First-principles data

Crystal & Space group & Case & Method & Remark & Result \\
\hline
monoclinic HfO$_{2}$ & P2$_{1}$/c, monoclinic & Ta–N defect pair (Ta$_{Hf}$–N$_{O}$), charge +1, spin 1/2, on the O site with 3 Hf at a mean 2.08 Å, about C1 symmetry, nucleus: O with 3 Hf at 2.05 to 2.13 Å, 2.79 Å from the atom with the most spin & r2SCAN on HSE06 geometries & this charge is never the stable one; in a test radical the isotropic part was over 25% off the all-electron value & isotropic hyperfine interaction with the oxygen-17 nucleus -8.15 MHz; anisotropic part b of the ¹⁷O hyperfine interaction (A∥ = a$_{iso}$ + 2b) -5.01 MHz \\
SiO$_{2}$ glass & - & one NH3 molecule, at one cell's bottleneck, in a ring of 11 Si and 11 O atoms, centred 2.2 Å from the nearest atom of the undisturbed glass, closest contact H to O 2.10 Å & PBE0-D3(BJ) on r2SCAN+rVV10 geometries & not checked against measurements; a learned potential made the glass; a lower path may be missing & gas permeation barrier, taken as the maximum insertion energy along the easiest path through the glass with respect to the free gas 0.49 eV; percolation barrier for diffusion through the glass, measured from the deepest site 1.20 eV \\
F–H bond scission of HF* to F* + H* over Ir(100) & - & - & harmonic transition-state theory on rev-vdW-DF2 & this method missed its lab check on barriers & log10 of the forward rate constant in s⁻¹ at 200 °C 7.2; log10 of the forward rate constant in s⁻¹ at 300 °C 7.7; log10 of the forward rate constant in s⁻¹ at 400 °C 8.1; log10 of the reverse rate constant in s⁻¹ at 300 °C, per site at unit coverages 5.9; log10 of the reactive sticking coefficient at 300 °C -3.5 \\
perovskite SrHfO3 with 1 Bi for Sr and 1 Li for Sr in 8 formula units & - & lowest arrangement found, stress-free, space group Pm, pseudocubic axes a ≤ b ≤ c, single domain at 0 K and fixed strain & DFT (LDA) & the same calculation in r2SCAN+rVV10 missed its lab check; a very soft mode makes the permittivity uncertain along one axis; the cell is polar, so this may be a frozen ferroelectric's response & avg. static dielectric constant κ 57.1; zero-frequency relative permittivity along a 50.9; static dielectric constant along b 27.4; c-axis static dielectric constant 93.0 \\
gas-phase fragmentation Nb(i-C3H7)F$_{4}$ → NbF$_{4}$ + i-C3H7 & - & - & B2GP-PLYP-D3(BJ)//ωB97X-D3(BJ) & not checked against measurements & BDE at 0 K 2.17 eV \\
NH$_{2}$OH + Ge(SiH$_{3}$)$_{4}$ → Ge(ONH$_{2}$)(SiH$_{3}$)$_{3}$ + SiH$_{4}$ (in water) & - & 1 mol dm⁻³ in pure water, undissociated forms, no explicit solvent & PBE0-D3(BJ)/SMD//B3LYP-D4 & checked against only a few measurements & Gibbs free energy of reaction at 25 °C 37.7 kJ/mol \\
Ru(0001), with a quarter layer of O in hcp hollows (2×2) & - & surface Ru atom (bonded to 9 Ru, and to Si of the adsorbate; 1.2 Å below the adsorbate-free surface's top heavy atom) beside reacted SiMeCl3 (split into CH3ClSi (on O and Ru) and 2 × Cl (on Ru)), coverage 0.99 per nm² & PBEsol ΔSCF on r2SCAN+rVV10 geometries & its lab check passed, but had no case like this; other products may be lower & Ru 3d5/2 BE (vs. E$_{F}$, one-point calibration to experiment) 279.66 eV; Ru 3d5/2 relative binding energy (substrate line set to zero) -0.33 eV \\
reaction ZrCp2Cl2* + SiI3* → ZrCp2Cl* + SiClI3* on Si-terminated ZrSi2(021) (axes c < a < b) & - & - & rev-vdW-DF2 & this method missed its lab check; close to its periodic image, so may depend on the cell's size; only an estimate, as no saddle converged; the top lies below the separated reactants or products & E$_{act}$ vs. separately adsorbed reactants 0.59 eV \\
wurtzite Al$_{0.67}$Sc$_{0.33}$N(0001) thin-film capacitor with its top and bottom Mo(110) electrodes shorted together & - & 8 cation planes thick, ordered alloy with zigzag chains of the rarer cation, at +1% biaxial strain, bcc Mo strained to fit the film, abrupt single-domain model, at the interface that the polarization points away from & r2SCAN+rVV10 & not checked against measurements & interfacial separation (outermost film cations to first electrode plane) 2.52 Å; buckling Δz of the first electrode plane 0.28 Å; Bader charge summed over the near half of the electrode, per interface area 3.12 e/nm²; avg. Bader charge, outermost film N -2.01 e; maximum N–cation rumpling at the film's termination (positive for N outward) 0.85 Å \\
C on Si's site near the interface of nitrided SiO2 on the polar faces of 4H-SiC & - & 1.1 Å into the 4H-SiC from interface 2, the C face, (000-1), of 4H-SiC against nitrided SiO2, at a site bonded to 2 C + 2 N, Fermi level at the VBM of 4H-SiC, against graphite and Si & HISS & one site in one model; includes a wider rearrangement of the stack; its rebonding leaves an atom further out short of a bond; not converged with the cell's size; not checked against measurements & formation energy for a defect charge of +2 2.79 eV \\
gaseous Sc(SMe)3⁻ & - & doublet, anion of: tris(methanethiolato)scandium & ωB97X-D3(BJ) & - & Hirshfeld atomic charge of Sc 0.15 e; Hirshfeld charge on each methanethiolato ligand -0.38 e; Hirshfeld spin population ρ$_{spin}$(Sc) 0.92; Hirshfeld spin population on each methanethiolato ligand 0.02 \\
atomic N adsorbed on clean Ag(111) & - & 0.87 adsorbates per nm² & r2SCAN+rVV10 & this method missed its lab check & adsorption energy E$_{ads}$ (negative = exothermic) -1.89 eV; adsorption energy using one-half the total energy of free N$_{2}$ as the zero 2.90 eV \\
splitting of surface-bound SiFI₂ into surface-bound SiI₂ and one fluorine adatom on the nickel/silicon-terminated (010) face of NiSi (b the shortest axis, c the longest) & - & - & RPBE//rev-vdW-DF2 & not checked against measurements & energy change of the surface reaction, each species adsorbed on its own -0.79 eV \\
CH$_{3}$CH$_{2}$OH on Mo(110) in the presence of preadsorbed Cp (2.3 × 10¹⁴ cm⁻²) & - & in-plane cell area 1.75 nm² & rev-vdW-DF2 & - & net Bader charge of the adsorbate -0.11 e; adsorbate-induced work function change -0.05 eV; highest unscaled harmonic adsorbate frequency ω$_{max}$ 3152 1/cm \\
α-Ga$_{2}$O$_{3}$ & R$\bar{3}$c, rhombohedral & C incorporated on the O sublattice, q = -1, S = 1/2, n$_{def}$ = 1 × 10²⁰ cm⁻³, no scattering by free electrons or holes & r2SCAN + T-matrix and Boltzmann transport & this method missed its lab check on dopants that give free carriers; the defect's scattering is probably a little low; leaves out scattering by the defect's spin or reorientation; the change in the bonds probably reaches beyond the atoms calculated & in-plane (⊥ c) lattice thermal conductivity at 300 K 15.2 W/m·K; κ$_{L}$ ∥ c at 300 K 16.0 W/m·K \\
a shorted capacitor of monoclinic (P21/c) HfO2 (001) between Ru(0001) electrodes & - & 8 cation planes thick, clamped to the polar phase's lattice, twofold axis a along the polar phase's long axis, hcp Ru strained to fit the film, abrupt single-domain model & TASK on r2SCAN+rVV10 geometries & the same calculation in HSE06 missed its lab check; the electrode is strained by up to 6.4% & interfacial E$_{C}$ − E$_{F}$ (top and bottom average) 1.90 eV; valence band offset to the electrode Fermi level, averaged over both interfaces 3.59 eV \\
gaseous ReI5 & - & name: rhenium pentaiodide & G0W0@ωB97X-D3(BJ)//ωB97X-D3(BJ) & not checked against measurements & binding energy of occupied level 13 counted down from the HOMO, degenerate levels counted once 13.2 eV; binding energy of occupied level 14 counted down from the HOMO, degenerate levels counted once 20.5 eV; binding energy of occupied level 15 counted down from the HOMO, degenerate levels counted once 20.7 eV; binding energy of occupied level 16 counted down from the HOMO, degenerate levels counted once 21.4 eV; binding energy of occupied level 17 counted down from the HOMO, degenerate levels counted once 22.0 eV \\
AlN(10$\bar{1}$0) with all Al on-top sites singly occupied by OH and all N on-top sites by H & - & band of the Al-O stretch of OH bonded to Al (mixed with the motion of the slab's own bonds; 2 modes per cell) at the reacting site after the step O-H* + SiMe3(NMe2) → O-SiMe3* + HNMe2, in-plane cell area of 0.9 nm² & r2SCAN+rVV10 & not checked against measurements; the product may have lower forms & surface-normal component of the infrared intensity per cell 60 km/mol \\
AbC BaC-stacked PtSSe on PtS$_{2}$, with PtSSe ordered S-Pt-Se from the bottom & - & anion positions in capital letters, lowest plane first, strained to remove the lattice mismatch & optB86b-vdW & not checked against measurements; sensitive to the choice of valence shells & energy referenced to the AbC AcB stacking order 2.28 meV per unit cell; van der Waals gap (distance between facing atomic planes) 2.761 Å \\
amorphous indium gallium zinc oxide with an atomic ratio of In:Ga:Zn = 2:1:3 & - & Zn atom (bonded to 4 O; 3.82 Å from the defect) at an O vacancy (charge 0; the missing O was bonded to 2 In and 1 Zn; nearest metals Zn at 1.3 Å, In at 2.1 Å, In at 2.2 Å, Ga at 2.9 Å and Ga at 3.0 Å) & DFT-r2SCAN & such values missed their lab check; a learned potential made the glass & QCC C_Q for Zn-67 20.9 MHz; EFG asymmetry parameter η 0.42 \\
ordered Hf$_{0.5}$Zr$_{0.5}$O$_{2}$ & Pc, monoclinic & H–Al defect pair (H$_{i}$–Al$_{Zr}$), net magnetization 1 μB (q = -1), 0 μB (q = -2), metastable geometry for q = -2 & HISS & one charge is never the lowest (negative U); from an extrapolated curve; such values missed their lab check & relaxation energy in charge state -2, from the equilibrium geometry of charge state -1 1.08 eV; electron–phonon coupling strength (Huang–Rhys factor) in charge state -2, from the geometry of charge state -1 30 \\
Si(100)-(2×1), with one H on each dimer atom & - & etch step Br2(g) → Br (held as an anion, near the surface but with no covalent bond to it) + Br (on a further Si and its neighbour Si), with the surface's Si-Si parted (the first reaction of Br2 near the Si-Si dimer bond of (*Si)2(*SiH)SiBr), 1.18 nm² cell & rev-vdW-DF2//r2SCAN+rVV10 & r2SCAN+rVV10 missed its lab check on barriers; another bond may react more easily & E$_{a}$ (from the adsorbed state) 0.26 eV; TS energy relative to isolated reactants -0.16 eV; energy barrier for the reverse reaction -0.03 eV; E$_{a}$,overall (largest value of later-state energy minus earlier-state energy) 0.29 eV \\
CH$_{3}$NH(ads) → CH$_{2}$NH(ads) + H(ads) on tetragonal MoSi$_{2}$(110) (Mo/Si termination) & - & - & rev-vdW-DF2 & - & d$_{TS}$(C-H), breaking bond 1.66 Å; TS imaginary mode frequency with a frozen slab (absolute value) 870 1/cm; net Bader charge of the adsorbate at the transition state -0.80 e; ZPE correction to the forward barrier -0.16 eV \\
amorphous indium gallium zinc oxide with an atomic ratio of In:Ga:Zn = 1:1:4 & - & O atom (bonded to 2 Ga and 1 Zn; 2.81 Å from the defect) at an O vacancy holding one H (charge +1; as H on metal; the missing O was bonded to 1 Ga and 2 Zn; nearest metals Ga at 1.8 Å, Zn at 2.1 Å, Zn at 2.8 Å, Zn at 3.2 Å and Zn at 3.3 Å) & LAK on r2SCAN geometries & such values missed their lab check; a learned potential made the glass & ¹⁷O QCC (C_Q) 3.99 MHz \\
bare Cu(111) & - & C atom (bonded to O and Co; one of 2 alike) of intact adsorbed Co2(CO)8, coverage 1.14 per nm² & r2SCAN ΔSCF on r2SCAN+rVV10 geometries & not checked against measurements; at best metastable, as a reacted form is lower; a charge-transfer final state, so the main line may lie higher & core-level C 1s binding-energy shift (relative to C bonded to O and Co in gaseous Co2(CO)8, a mean over 6 such atoms, after adding the adsorbate-free surface's work function) -2.26 eV; final-state (screening) part of the C 1s shift (relative to C bonded to O and Co in gaseous Co2(CO)8, a mean over 6 such atoms, after adding the adsorbate-free surface's work function) -2.23 eV \\
zinc-blende GaP & - & vacancy–Te defect pair (V$_{Ga}$–Te$_{P}$), charge -1, spin 1/2, about Cs symmetry, nucleus: P with 4 Ga at 2.36 to 2.38 Å, 3.79 Å from the atom with the most spin & DFT-HSE06 & the isotropic part lacks core polarization & weakest principal phosphorus-31 hyperfine coupling 25.9 MHz; ³¹P hyperfine parameter A$_{yy}$ (principal value of intermediate magnitude) 26.7 MHz; largest-magnitude principal value of the ³¹P hyperfine tensor 73.0 MHz \\
dissociation of adsorbed CH$_{3}$OH to adsorbed CH$_{2}$OH and H on Rh(111) with 1.3 preadsorbed acetylacetonate ligands per nm² & - & 1.57 nm² cell, acac: acetylacetonate & r2SCAN+rVV10//rev-vdW-DF2 & the same calculation in rev-vdW-DF2 missed its lab check on clean surfaces' barriers; the slab's lower magnetic state isn't used; the clean surface's cell may differ in width & transition-state energy relative to that on the clean surface, both referenced to the gas phase -0.24 eV \\
aqueous cleavage of the Ti-N bond of Ti(OOH)(OH)2-NHTi(OH)3 (a cluster model of titanium nitride in peroxide) by HO2⁻ (keeping its O-O bond) & - & plus 3 explicit H2O, etchant conc. 1 M, route beginning with attachment of the incoming group to the metal & LC-ωPBE-D3(BJ)/SMD//B3LYP-D4 & this method missed its lab check; includes the metal's uptake of water; the metal may hold too few waters; forms with a further bridge, which can be much lower, were left out & free energy of intermediate INT4 relative to the separated reactants, unbroken bond and a new non-water ligand bound to the metal, 25 °C -103.6 kJ/mol; ΔG(TS4) vs. separated reactants (Ti–N cleavage, 25 °C) -56.3 kJ/mol; ΔG(separated reactants → product complex) at 25 °C -147.5 kJ/mol \\
gaseous MnCp(CO)(PF3) & - & name: carbonyl(cyclopentadienyl)(trifluorophosphine)manganese & G0W0@ωB97X-D3(BJ)//ωB97X-D3(BJ) & not checked against measurements; a ground state's spin is unsure & binding energy of occupied level 13 counted down from the HOMO, degenerate levels counted once 14.2 eV; binding energy of occupied level 14 counted down from the HOMO, degenerate levels counted once 15.3 eV; binding energy of occupied level 15 counted down from the HOMO, degenerate levels counted once 15.5 eV; binding energy of occupied level 16 counted down from the HOMO, degenerate levels counted once 15.6 eV; binding energy of occupied level 17 counted down from the HOMO, degenerate levels counted once 15.8 eV; binding energy of occupied level 18 counted down from the HOMO, degenerate levels counted once 17.0 eV \\
4H-SiC & - & Sc–Sc defect pair (Sc$_{Si}$–Sc$_{Si}$), 4H polytype, charge -1, spin 1/2, on the quasi-cubic site of Si and the quasi-cubic site of Si, about C1 symmetry, nucleus: Sc with 4 C at 2.09 to 2.13 Å, part of the defect, 2.12 Å from the atom with the most spin & r2SCAN on HSE06 geometries & - & Voronoi spin population of the atom 0.041 electrons \\
post-reaction complex of the gas-phase protolysis WOCl$_{3}$F + HCl → WOCl$_{4}$ + HF & - & spin-zero state & PW6B95-D3(BJ)//ωB97X-D3(BJ) & not checked against measurements & relative enthalpy at 298 K (vs. separated reactants) -7.9 kJ/mol \\
rock-salt PbSe & - & In incorporated on the Pb sublattice, Δμ$_{i}$ = 0 for all elements, relative to the elemental phases & rev-vdW-DF2 with HSE06 band edges & not checked against measurements & formation energy with the Fermi level at midgap 0.38 eV; energetically most favorable charge state, Fermi level halfway between VBM and CBM 1 e \\